GGA-PBEsol predicts that the Y_Si substitution in the Mo(110)/amorphous SiO2/Mo(110) sandwich containing 1.8 extra O per nm² (3.9 Å from the electrode's outer plane at interface 1, in the amorphous SiO2, at a site bonded to 4 O, 8.9×10¹³ per cm²) (remark: one site in one model; the defect moves or rebonds away from this site) has a ΔN_Bader of the electrode due to the defect (positive for electrons gained) of -0.39 and a Bader charge of the Y atom of 2.19 e.

LAK predicts that Mg-for-Zr substitution in a monoclinic ZrO2(010) stack with TiN(001) electrodes on both sides and 5.5 extra O per nm² (3.2 Å from the electrode's outer plane at interface 1, in the monoclinic ZrO2, at a site bonded to 7 O, 9.2×10¹³ per cm²) (remark: one site in one model) has a ΔN_Bader of the electrode due to the defect (positive for electrons gained) of -0.89 and a Bader charge of the Mg atom of 1.77 e.

GGA-PBEsol gives interstitial nitrogen in an m-HfO2(001) stack contacted on both sides by TaN(001) electrodes (2.2 Å from the electrode's outer plane at interface 1, 7.5×10¹³ per cm²) (remark: one site in one model; includes another atom's leaving its site) a ΔN_Bader of the electrode due to the defect (positive for electrons gained) of -0.14 and a Bader charge of the N atom of -1.59 e.

HSE gives Cl on O's site in a stack of amorphous HfO2 and amorphous SiO2 between TiN(001) electrodes with 1.7 more O per nm² (2.4 Å from the electrode's outer plane at interface 1 (with the amorphous HfO2), at a site bonded to 2 Hf + 1 Ti, 8.6×10¹³ per cm²) (remark: one site in one model) a ΔN_Bader of the electrode due to the defect (positive for electrons gained) of 0.52 and a Bader charge of the Cl atom of -0.70 e.

LAK predicts that molybdenum-electrode stack, Mo(110)/a-Al2O3/Mo(110), with one oxygen vacancy (3.7 Å from the electrode's outer plane at interface 1, in the amorphous Al2O3, at a site bonded to 3 Al, 8.9×10¹³ per cm²) (remark: one site in one model) has a ΔN_Bader of the electrode due to the defect (positive for electrons gained) of 0.88.

LAK predicts that Al on Si's site in a stack of amorphous SiO2 between TaN(001) electrodes with 4.0 more O per nm² (2.4 Å from the electrode's outer plane at interface 1, at a site bonded to 4 O, 8.0×10¹³ per cm²) (remark: one site in one model; the defect moves or rebonds away from this site; includes another atom's leaving its site) has a ΔN_Bader of the electrode due to the defect (positive for electrons gained) of -0.27 and a Bader charge of the Al atom of 2.62 e.

r²SCAN gives interstitial O in a stack of amorphous HfO2 between TiN(111) electrodes with 5.2 more O per nm² (1.3 Å from the electrode's outer plane at interface 1, 8.6×10¹³ per cm²) (remark: one site in one model; the defect moves or rebonds away from this site) a ΔN_Bader of the electrode due to the defect (positive for electrons gained) of -0.71, a distance from the O atom to its nearest bonded neighbour, Hf of 2.08 Å and a Bader charge of the O atom of -1.38 e.

GGA-PBEsol predicts that the Nb_Hf defect in a Mo(110)/monoclinic HfO2(010)/Mo(110) capacitor (O excess of 5.6 nm⁻²) (3.2 Å from the electrode's outer plane at interface 1, in the monoclinic HfO2, at a site bonded to 7 O, 9.4×10¹³ per cm²) (remark: one site in one model) has a ΔN_Bader of the electrode due to the defect (positive for electrons gained) of 0.28 and a Bader charge of the Nb atom of 2.66 e.

r²SCAN predicts that Cl on O's site in a stack of monoclinic HfO2(010) between W(110) electrodes (1.9 Å from the electrode's outer plane at interface 1, at a site bonded to 1 Hf + 2 W, 9.4×10¹³ per cm²) (remark: one site in one model; includes another atom's leaving its site) has a ΔN_Bader of the electrode due to the defect (positive for electrons gained) of 0.28, a distance from the Cl atom to its nearest bonded neighbour, W of 2.49 Å and a Bader charge of the Cl atom of -0.79 e.

HSE gives H replacing O in the Ru(0001) / a-SiO2 / Ru(0001) stack with 1.1 O atoms per nm² in excess (1.3 Å from the electrode's outer plane at interface 1, at a site bonded to 1 Ru + 1 Si, 10.5×10¹³ per cm²) (remark: one site in one model; the defect moves or rebonds away from this site; run without spin) a ΔN_Bader of the electrode due to the defect (positive for electrons gained) of 0.35 and a Bader charge of the H atom of -0.26 e.

r²SCAN predicts that a TiN(111)/orthorhombic Hf0.5Zr0.5O2/TiN(111) heterostructure with one O atom replaced by N (1.4 Å from the electrode's outer plane at interface 2, at a site bonded to 2 Hf + 3 Ti, 6.3×10¹³ per cm²) (remark: one site in one model) has a ΔN_Bader of the electrode due to the defect (positive for electrons gained) of -0.20, a distance from the N atom to its nearest bonded neighbour, Ti of 2.08 Å and a Bader charge of the N atom of -1.84 e.

HSE gives an oxygen vacancy in a stack of a-Ta2O5 between two TiN(001) electrodes (2.1 Å from the electrode's outer plane at interface 1, at a site bonded to 2 Ta + 1 Ti, 8.6×10¹³ per cm²) (remark: one site in one model) a ΔN_Bader of the electrode due to the defect (positive for electrons gained) of 0.18.